Computed values

With PBEsol+DMFT at 600 K with a fixed double counting, we obtain for intermetallic Zr₁₀MoBi₅ (space group I422) a magnetic ions' share of the states at the poorer edge of the gap by DMFT, taken as 0 if there is no gap or a wide band sets it of 0.00 %.
With PBEsol+DMFT at 600 K, we obtain for Ba₃Sr₄Hf₆V₂As₂O₁₇ (space group I4/mmm) (double counting: following, bands: pbesol, kelvin: 600) a magnetic ions' share of the states at the poorer edge of the gap by DMFT, taken as 0 if there is no gap or a wide band sets it of 0.00 %.
With PBEsol+DMFT at 600 K with a fixed double counting, we obtain for cobalt telluride (Co₂Te₃) (space group R-3) (double counting: fixed, bands: pbesol, kelvin: 600) a magnetic ions' share of the states at the poorer edge of the gap by DMFT, taken as 0 if there is no gap or a wide band sets it of 0.00 %.
With PBEsol+DMFT at 600 K with J = 0.1 eV, we obtain for NiPd5In2 (space group P4/mmm) (j: 0.1, double counting: following, kelvin: 600) a magnetic ions' share of the states at the poorer edge of the gap by DMFT, taken as 0 if there is no gap or a wide band sets it of 0.00 %.
With PBEsol+DMFT at 600 K with a fixed double counting, we obtain for intermetallic Mn₃Pd (space group P-4m2) a magnetic ions' share of the states at the poorer edge of the gap by DMFT, taken as 0 if there is no gap or a wide band sets it of 0.00 % and a mean lasting moment of the Mn atoms by DMFT of 3.70 μB.
With PBEsol+DMFT at 600 K with a fixed double counting, we obtain for NiPd6B (space group R-3) (double counting: fixed, bands: pbesol, kelvin: 600) a magnetic ions' share of the states at the poorer edge of the gap by DMFT, taken as 0 if there is no gap or a wide band sets it of 0.00 %.
With r²SCAN+DMFT at 600 K with a fixed double counting, we obtain for FePdAs₃Se (space group P2₁) (double counting: fixed, bands: r2scan, kelvin: 600) a magnetic ions' share of the states at the poorer edge of the gap by DMFT, taken as 0 if there is no gap or a wide band sets it of 0.00 %.
Calculations on lutetium iron cobalt carbide (Lu₂FeCoC₂) (space group P-4m2) (j: 0.6, double counting: fixed, bands: r2scan, kelvin: 600) with r²SCAN+DMFT at 600 K with J = 0.6 eV and a fixed double counting yield a magnetic ions' share of the states at the poorer edge of the gap by DMFT, taken as 0 if there is no gap or a wide band sets it of 0.00 %.
With r²SCAN+DMFT at 600 K with a fixed double counting, we obtain for manganese iron silicide (MnFe₆Si) (space group Cmmm) a magnetic ions' share of the states at the poorer edge of the gap by DMFT, taken as 0 if there is no gap or a wide band sets it of 0.00 %.
With r²SCAN+DMFT at 600 K with a fixed double counting, we obtain for filled skutterudite BaFe₄Sb₁₂ (double counting: fixed, bands: r2scan, kelvin: 600) a magnetic ions' share of the states at the poorer edge of the gap by DMFT, taken as 0 if there is no gap or a wide band sets it of 0.00 %.
With PBEsol+DMFT at 600 K with a fixed double counting, we obtain for intermetallic Th₂TcMn₃ (space group R-3m) (double counting: fixed, kelvin: 600) a magnetic ions' share of the states at the poorer edge of the gap by DMFT, taken as 0 if there is no gap or a wide band sets it of 0.00 %.
Calculations on lanthanum iron gallium germanide (La₂Fe₂GaGe₃) (space group P1) (u: 5.4, j: 0.68, double counting: fixed, bands: r2scan, kelvin: 500) with r²SCAN+DMFT at 500 K with U = 5.4 eV, J = 0.68 eV and a fixed double counting yield a magnetic ions' share of the states at the poorer edge of the gap by DMFT, taken as 0 if there is no gap or a wide band sets it of 0.00 %.
With r²SCAN+DMFT at 600 K, we obtain for Sr2RuNbO6 (space group I4122) (double counting: following, bands: r2scan, kelvin: 600) a magnetic ions' share of the states at the poorer edge of the gap by DMFT, taken as 0 if there is no gap or a wide band sets it of 0.00 %.
With PBEsol+DMFT at 600 K with a fixed double counting, we obtain for intermetallic V₂Mn₃ (space group C2/m) (double counting: fixed, bands: pbesol, kelvin: 600) a magnetic ions' share of the states at the poorer edge of the gap by DMFT, taken as 0 if there is no gap or a wide band sets it of 0.00 %.
With r²SCAN+DMFT at 600 K with a fixed double counting, we obtain for intermetallic Mg₃CoNiAl (space group F-43m) (double counting: fixed, bands: r2scan, kelvin: 600) a magnetic ions' share of the states at the poorer edge of the gap by DMFT, taken as 0 if there is no gap or a wide band sets it of 0.00 %.
Calculations on CrCo7Ga16 (space group P4/mmm) (double counting: fixed, bands: pbesol, kelvin: 600) with PBEsol+DMFT at 600 K with a fixed double counting yield a magnetic ions' share of the states at the poorer edge of the gap by DMFT, taken as 0 if there is no gap or a wide band sets it of 0.00 %.